SSc2Te (R3m) by r2SCAN meta-GGA => K0 86 GPa